| crystal | space group | case | functional | remark | result | measured |
|---|---|---|---|---|---|---|
| zinc-blende HfC | F-43m | - | LAK | - | isotropic shear modulus μ (Hill approximation) 51.02 GPa; E_VRH 138.8 GPa; C11 201.0 GPa; C12 147.4 GPa; C44 78.37 GPa | HfC (Fm-3m): shear modulus 193 GPa (polycrystal, 298 K, C/Hf 0.967, adjusted to zero porosity), Young's modulus 421 GPa (298 K) |
| Ni5Pt3CoFe3 | Pmm2 | - | EAM (force field) | - | isotropic shear modulus μ (Hill approximation) 54.97 GPa; E_VRH 150.0 GPa; Voigt-Reuss-Hill Poisson ratio ν_VRH 0.364; longitudinal wave speed cL in a polycrystal 4.436 km/s; speed of sound (shear waves, polycrystal) 2.051 km/s; Debye temperature from elastic constants 303.0 K | - |
| SnSe | Fm-3m | on the lattice of PbSe | SevenNet-l3i5 (machine-learned potential) | - | isotropic shear modulus μ (Hill approximation) 20.24 GPa; E_VRH 50.33 GPa; C11 77.65 GPa; C12 10.15 GPa; C44 14.19 GPa; Voigt-Reuss-Hill Poisson ratio ν_VRH 0.243 | unstrained SnSe (Pnma): shear modulus 9.7 GPa (ultrasonic pulse echo), Young's modulus 26.4 GPa (ultrasonic pulse echo); unstrained SnSe (α, Pnma): Poisson's ratio 0.22 |
| CrTa2CN2 | P-6m2 | - | PET-OMat-S (machine-learned potential) | - | isotropic shear modulus μ (Hill approximation) 168.4 GPa; E_VRH 420.2 GPa; C11 485.1 GPa; C12 141.0 GPa; C13 147.2 GPa; C33 684.1 GPa | - |
| WVO4 | Cmmm | - | MACE-MPA-0 (machine-learned potential) | not the ground state; doubtful: it relaxed to a cell whose proportions differ from the given one's by over 8% | isotropic shear modulus μ (Hill approximation) 75.18 GPa; E_VRH 198.8 GPa; Voigt-Reuss-Hill Poisson ratio ν_VRH 0.322; longitudinal wave speed cL in a polycrystal 6.324 km/s; speed of sound (shear waves, polycrystal) 3.240 km/s; Debye temperature from elastic constants 478.1 K | - |
| AlSc2N3 | P-3m1 | - | PBE | - | isotropic shear modulus μ (Hill approximation) 143.9 GPa; E_VRH 351.8 GPa; C11 423.8 GPa; C12 120.2 GPa; C13 87.20 GPa | - |
| Fe3Mn | C2/m | - | MEAM (force field) | - | isotropic shear modulus μ (Hill approximation) 44.60 GPa; E_VRH 122.3 GPa; Voigt-Reuss-Hill Poisson ratio ν_VRH 0.372; longitudinal wave speed cL in a polycrystal 5.310 km/s; speed of sound (shear waves, polycrystal) 2.400 km/s; Debye temperature from elastic constants 352.6 K | - |
| CuAu-ordered In0.5Ga0.5Sb | - | - | revPBE | doubtful | isotropic shear modulus μ (Hill approximation) 21.84 GPa; E_VRH 54.75 GPa; C11 68.53 GPa; C12 15.43 GPa; C13 26.50 GPa; C33 59.13 GPa | - |
| Rb2ThF6 | P-62m | - | PBEsol | - | isotropic shear modulus μ (Hill approximation) 19.15 GPa; E_VRH 50.34 GPa; C11 67.68 GPa; C12 34.68 GPa; C13 21.64 GPa | - |
| VTi3C2N2 | Cm | - | PET-MAD-S 1.6 (machine-learned potential) | - | isotropic shear modulus μ (Hill approximation) 168.9 GPa; E_VRH 418.9 GPa | - |
| W3ZrN4 | C2/m | - | PET-OMat-S (machine-learned potential) | - | isotropic shear modulus μ (Hill approximation) 83.20 GPa; E_VRH 228.0 GPa; Voigt-Reuss-Hill Poisson ratio ν_VRH 0.370; longitudinal wave speed cL in a polycrystal 5.500 km/s; speed of sound (shear waves, polycrystal) 2.496 km/s; Debye temperature from elastic constants 378.3 K | - |
| Zn2Pb3S4Se | R3m | - | MACE-MPA-0 (machine-learned potential) | - | isotropic shear modulus μ (Hill approximation) 18.35 GPa; E_VRH 48.03 GPa; Voigt-Reuss-Hill Poisson ratio ν_VRH 0.308; longitudinal wave speed cL in a polycrystal 3.282 km/s; speed of sound (shear waves, polycrystal) 1.728 km/s; Debye temperature from elastic constants 194.3 K | - |
| Ga4TeSe2S | P3m1 | - | PET-MAD-S 1.6+D3(BJ) (machine-learned potential) | - | isotropic shear modulus μ (Hill approximation) 18.17 GPa; E_VRH 45.52 GPa; C11 93.90 GPa; C12 25.13 GPa; C13 11.96 GPa; C33 32.01 GPa | - |
| Ti | Fm-3m | - | GFN1-xTB (tight binding) | - | isotropic shear modulus μ (Hill approximation) 60.70 GPa; E_VRH 160.7 GPa; C11 220.3 GPa; C12 117.5 GPa; C44 67.86 GPa; Voigt-Reuss-Hill Poisson ratio ν_VRH 0.324 | Ti (P63/mmc): Poisson's ratio 0.32 (298 K); Ti (hcp, P63/mmc): Young's modulus 117 GPa; Ti (α, P63/mmc): shear modulus 42 GPa (300 K) |
| SnSi3 | P-4m2 | - | PBE | - | isotropic shear modulus μ (Hill approximation) 48.75 GPa; E_VRH 119.0 GPa; C11 140.6 GPa; C12 23.93 GPa; C13 47.22 GPa | - |
| NiPtGeSi | Pm | - | PET-OMat-S (machine-learned potential) | - | isotropic shear modulus μ (Hill approximation) 59.45 GPa; E_VRH 157.6 GPa | - |
| Hg2STe | P3m1 | - | SevenNet-0 (machine-learned potential) | - | isotropic shear modulus μ (Hill approximation) 5.67 GPa; E_VRH 16.18 GPa; C11 43.44 GPa; C12 33.27 GPa; C13 30.06 GPa; C33 56.79 GPa | - |
| Ga2PAs | P3m1 | on the lattice of In2PAs | PBE | doubtful | isotropic shear modulus μ (Hill approximation) 28.75 GPa; E_VRH 56.16 GPa; C11 57.63 GPa; C12 0.51 GPa; C13 -4.43 GPa; C33 62.39 GPa | - |
| VSrAs2 | P21/c | - | PET-OMat-S (machine-learned potential) | - | isotropic shear modulus μ (Hill approximation) 8.84 GPa; E_VRH 24.55 GPa; Voigt-Reuss-Hill Poisson ratio ν_VRH 0.389; longitudinal wave speed cL in a polycrystal 3.333 km/s; speed of sound (shear waves, polycrystal) 1.421 km/s; Debye temperature from elastic constants 158.7 K | - |
| InGa2PBi2 | I-4m2 | - | PET-MAD-S 1.6 (machine-learned potential) | - | isotropic shear modulus μ (Hill approximation) 22.31 GPa; E_VRH 57.51 GPa; C11 73.92 GPa; C12 27.32 GPa; C13 34.73 GPa; C33 66.99 GPa | - |
| Pd3TeSe5 | P31m | - | PET-MAD-S 1.6 (machine-learned potential) | - | isotropic shear modulus μ (Hill approximation) 26.09 GPa; E_VRH 63.87 GPa; C11 96.20 GPa; C12 33.23 GPa; C13 21.44 GPa; C33 39.82 GPa | - |
| TlYO3 | R32 | - | SevenNet-0 (machine-learned potential) | - | isotropic shear modulus μ (Hill approximation) 36.87 GPa; E_VRH 100.2 GPa; C11 192.8 GPa; C12 114.3 GPa; C13 86.05 GPa; C33 136.2 GPa | - |
| Nb3ZrSi4 | Pm | - | PET-OMat-S (machine-learned potential) | - | isotropic shear modulus μ (Hill approximation) 101.9 GPa; E_VRH 255.7 GPa; Voigt-Reuss-Hill Poisson ratio ν_VRH 0.254; longitudinal wave speed cL in a polycrystal 7.044 km/s; speed of sound (shear waves, polycrystal) 4.045 km/s; Debye temperature from elastic constants 530.1 K | - |
| Bi2Zn2Li3 | C2/m | - | PET-MAD-S 1.6 (machine-learned potential) | - | isotropic shear modulus μ (Hill approximation) 13.30 GPa; E_VRH 35.21 GPa | - |
| FeMgF4 | Cmmm | - | PBE+U | - | isotropic shear modulus μ (Hill approximation) 37.30 GPa; E_VRH 99.11 GPa; largest atomic spin magnetic moment 3.814 μ_B | - |
| MgSnN2 | P3m1 | on the lattice of MgGeN2 | PET-MAD-S 1.6 (machine-learned potential) | - | isotropic shear modulus μ (Hill approximation) 53.77 GPa; E_VRH 150.2 GPa; C11 342.2 GPa; C12 216.5 GPa; C13 177.8 GPa; C33 352.7 GPa | - |
| wurtzite CdSe | P63mc | - | Stillinger-Weber (force field) | - | isotropic shear modulus μ (Hill approximation) 31.30 GPa; E_VRH 78.59 GPa; C11 97.14 GPa; C12 33.87 GPa; C13 29.68 GPa; C33 101.3 GPa | shear modulus 15 GPa (polycrystal, 298 K), Young's modulus 50 GPa, C11 70.46 GPa (hexagonal, single crystal, 298 K), C12 45.2 GPa (hexagonal, single crystal, constant electric field), C13 39.26 GPa (wurtzite, single crystal, 298 K, adiabatic), C33 84.5 GPa (wurtzite) |
| hexagonal diamond Si | - | - | LDA | - | isotropic shear modulus μ (Hill approximation) 64.72 GPa; E_VRH 158.8 GPa; C11 194.8 GPa; C12 54.44 GPa; C13 37.60 GPa | Si (Fd-3m): shear modulus 66.6 GPa (isotropic aggregate from single-crystal data), Young's modulus 169 GPa (single crystal, bulk crystal) |
| CuMg3O4 | Pm-3m | - | CHGNet 0.3.0 (machine-learned potential) | - | isotropic shear modulus μ (Hill approximation) 65.86 GPa; E_VRH 171.4 GPa; C11 208.5 GPa; C12 111.2 GPa; C44 80.68 GPa; Voigt-Reuss-Hill Poisson ratio ν_VRH 0.301 | - |
| MoZr2N3 | I4/mmm | - | MACE-MPA-0 (machine-learned potential) | - | isotropic shear modulus μ (Hill approximation) 101.6 GPa; E_VRH 270.8 GPa; C11 422.8 GPa; C12 239.7 GPa; C13 165.4 GPa; C33 440.9 GPa | - |
| MgGa2GeN4 | Pmm2 | - | PBEsol+D3 | - | isotropic shear modulus μ (Hill approximation) 82.15 GPa; E_VRH 210.4 GPa | - |
| Mn2PBr | R-3m | - | SevenNet-0 (machine-learned potential) | not the ground state | isotropic shear modulus μ (Hill approximation) 17.04 GPa; E_VRH 46.86 GPa; C11 109.5 GPa; C12 52.92 GPa; C13 32.81 GPa; C33 106.8 GPa | - |